Computed values

crystal, functional, remark, log10(k_des/s⁻¹) at 200 °C, log10(k_des/s⁻¹) at 300 °C, log10(k_des/s⁻¹) at 400 °C
AlI3(ads) on Ni2Al3(10-11) with Al termination, detailed balance with unit sticking on RPBE//rev-vdW-DF2, "the same calculation in rev-vdW-DF2 missed its lab check on binding energies; some starts fell apart, so it may be short-lived", -3.0, 0.5, 2.9